Computed values

With transition-state theory on ωB97M-V//r2SCAN+rVV10, we obtain for the reaction O-H* + Ru(EtCp)2 → O-Ru(EtCp)* + EtCpH (Ru(EtCp)2 = bis(ethylcyclopentadienyl)ruthenium) at a full inhibitor layer of (dimethylamino)dimethyl(3,3,3-trifluoropropyl)silane (bound by SiMe2(C2H4CF3)(NMe2) + H* → SiC5H10F3* + C2H7N; 0.7 per nm²) on methylated amorphous SiO2 (a model of SiOCH), with 2.8 Si-CH3 and 1.4 OH per nm² (1.45 nm² cell, gas at 10 Pa) (remark: not checked against measurements; an unconfirmed saddle; includes a rearrangement of the surface; one patch of a glass that a learned potential made; the slab may have a lower form; with estimated vibrations) a log10 of the net turnover frequency in s⁻¹ at 150 °C, neglecting competing reactions of -25.6, a log10 of the net turnover frequency in s⁻¹ at 250 °C, neglecting competing reactions of -20.8 and a log10 of the net turnover frequency in s⁻¹ at 350 °C, neglecting competing reactions of -17.7.